Computed values

Calculations on gaseous TaBr2 (name: tantalum dibromide) with binary-encounter-Bethe (BEB) theory on Hartree-Fock orbitals with an ωB97M-V threshold (remark: not checked against measurements; Hartree-Fock's electronic state may differ from DFT's; a ground state's spin is unsure) yield a total electron-impact ionization cross section at 50 eV of 13.6 Å², a total electron-impact ionization cross section at 70 eV of 13.6 Å², a total electron-impact ionization cross section at 100 eV of 12.6 Å², a total electron-impact ionization cross section at 200 eV of 9.47 Å², a total electron-impact ionization cross section at 500 eV of 5.33 Å² and a total electron-impact ionization cross section at 1000 eV of 3.18 Å².